Task: estimate the ωB97X-D3(BJ) result for gaseous SiCpCl (name: chloro(cyclopentadienyl)silicon).
Answer: charge on the Si atom from Hirshfeld population analysis (HPA) 0.23 e, net Hirshfeld charge on the C₅H₅ ligand -0.03 e and charge on the Cl atom from Hirshfeld population analysis (HPA) -0.20 e

Q: What does ωB97X-D3(BJ) give for gaseous SiCpF⁺ (doublet, cation of: (cyclopentadienyl)fluorosilicon)?
A: The charge on the Si atom from Hirshfeld population analysis (HPA) is 0.58 e, the net Hirshfeld charge on the C₅H₅ ligand is 0.56 e, the charge on the F atom from Hirshfeld population analysis (HPA) is -0.14 e, the Si Hirshfeld spin population is 0.63, the Cp spin population (Hirshfeld) is 0.26 and the F Hirshfeld spin population is 0.11.

Q: What does ωB97X-D3(BJ) give for gaseous SiH3(dmae) (name: (2-dimethylaminoethoxy)silane)?
A: The charge on the Si atom from Hirshfeld population analysis (HPA) is 0.33 e, the stockholder (Hirshfeld) charge on each H atom attached solely to the central Si is -0.09 e and the Hirshfeld charge on the 2-dimethylaminoethoxo ligand is -0.04 e.

Task: estimate the ωB97X-D3(BJ) result for gaseous SiH3(nBu) (name: butylsilane).
Answer: charge on the Si atom from Hirshfeld population analysis (HPA) 0.30 e, stockholder (Hirshfeld) charge on each H atom attached solely to the central Si -0.08 e and Hirshfeld charge on the butyl ligand -0.05 e

Task: estimate the ωB97X-D3(BJ) result for gaseous SiMe(NMe2)2⁺ (singlet, cation of: bis(dimethylamido)(methyl)silicon).
Answer: charge on the Si atom from Hirshfeld population analysis (HPA) 0.63 e, Hirshfeld charge of the methyl ligand 0.07 e and charge per NMe2 ligand (Hirshfeld) 0.15 e

Q: What does ωB97X-D3(BJ) give for gaseous SiHFClI⁺ (doublet, cation of: chlorofluoroiodosilane)?
A: The charge on the Si atom from Hirshfeld population analysis (HPA) is 0.52 e, the charge on the H atom from Hirshfeld population analysis (HPA) is 0.00 e, the charge on the F atom from Hirshfeld population analysis (HPA) is -0.14 e, the charge on the Cl atom from Hirshfeld population analysis (HPA) is 0.05 e, the charge on the I atom from Hirshfeld population analysis (HPA) is 0.56 e and the Si Hirshfeld spin population is 0.02.

Task: estimate the ωB97X-D3(BJ) result for gaseous SiMe4 (name: tetramethylsilane).
Answer: charge on the Si atom from Hirshfeld population analysis (HPA) 0.39 e and q_Hirshfeld per Me ligand -0.10 e

Q: What does ωB97X-D3(BJ) give for gaseous SiMeBr2⁻ (singlet, anion of: dibromo(methyl)silicon)?
A: The charge on the Si atom from Hirshfeld population analysis (HPA) is -0.07 e, the Hirshfeld charge of the methyl ligand is -0.24 e and the Hirshfeld charge per Br atom is -0.34 e.

Task: estimate the ωB97X-D3(BJ) result for gaseous SiH2Et2⁺ (doublet, cation of: diethylsilane).
Answer: charge on the Si atom from Hirshfeld population analysis (HPA) 0.51 e, stockholder (Hirshfeld) charge on each H atom attached solely to the central Si -0.03 e, least positive Hirshfeld charge on one ethyl ligand 0.11 e, most positive Hirshfeld charge on one ethyl ligand 0.44 e, Si Hirshfeld spin population 0.21 and Hirshfeld spin density on each terminal H of the central Si atom 0.02

Task: estimate the ωB97X-D3(BJ) result for gaseous SiMe3I⁻ (doublet, in loosely held pieces, anion of: iodotrimethylsilane) (remark: the ion is at best metastable).
Answer: charge on the Si atom from Hirshfeld population analysis (HPA) 0.23 e, charge on the I atom from Hirshfeld population analysis (HPA) -0.79 e, Si Hirshfeld spin population 0.73 and I Hirshfeld spin population 0.00

Task: estimate the ωB97X-D3(BJ) result for gaseous SiF4(NH3)⁺ (doublet, in loosely held pieces, cation of: amminetetrafluorosilicon).
Answer: charge on the Si atom from Hirshfeld population analysis (HPA) 0.73 e, Hirshfeld charge per F atom -0.15 e, Si Hirshfeld spin population 0.00 and Hirshfeld ρs per F atom 0.00

Q: What does ωB97X-D3(BJ) give for gaseous SiEt2Cl2⁺ (doublet, cation of: dichlorodiethylsilane)?
A: The charge on the Si atom from Hirshfeld population analysis (HPA) is 0.45 e, the least positive Hirshfeld charge on one ethyl ligand is 0.13 e, the most positive Hirshfeld charge on one ethyl ligand is 0.39 e, the Hirshfeld charge per Cl atom is 0.01 e, the Si Hirshfeld spin population is 0.16 and the lowest Hirshfeld spin population on one ethyl ligand is 0.09.

Q: What does ωB97X-D3(BJ) give for gaseous SiBrI3⁻ (doublet, anion of: bromotriiodosilane)?
A: The charge on the Si atom from Hirshfeld population analysis (HPA) is 0.08 e, the charge on the Br atom from Hirshfeld population analysis (HPA) is -0.21 e, the minimum Hirshfeld atomic charge q(I) is -0.32 e, the max. Hirshfeld charge on one I atom is -0.22 e, the Si Hirshfeld spin population is 0.33 and the Br Hirshfeld spin population is 0.04.

Q: What does ωB97X-D3(BJ) give for gaseous SiMe2(vinyl)⁺ (singlet, cation of: dimethyl(vinyl)silicon)?
A: The charge on the Si atom from Hirshfeld population analysis (HPA) is 0.68 e, the q_Hirshfeld per Me ligand is 0.09 e and the net Hirshfeld charge of the vinyl fragment is 0.15 e.

Task: estimate the ωB97X-D3(BJ) result for gaseous SiF3(SH) (name: trifluoro(sulfanyl)silane).
Answer: charge on the Si atom from Hirshfeld population analysis (HPA) 0.55 e, Hirshfeld charge per F atom -0.18 e and net Hirshfeld charge on the hydrosulfide ligand 0.00 e

Task: estimate the ωB97X-D3(BJ) result for gaseous SiHFClBr⁻ (doublet, anion of: bromochlorofluorosilane).
Answer: charge on the Si atom from Hirshfeld population analysis (HPA) 0.14 e, charge on the H atom from Hirshfeld population analysis (HPA) -0.11 e, charge on the F atom from Hirshfeld population analysis (HPA) -0.25 e, charge on the Cl atom from Hirshfeld population analysis (HPA) -0.36 e, charge on the Br atom from Hirshfeld population analysis (HPA) -0.42 e and Si Hirshfeld spin population 0.58